Calculated properties

- Pd₅Li (Cmmm), at the lattice parameters of Pd₅Cu: GGA-PBEsol electronic DOS in a window of about ±0.2 eV centered on the Fermi energy 1.137 states/eV per atom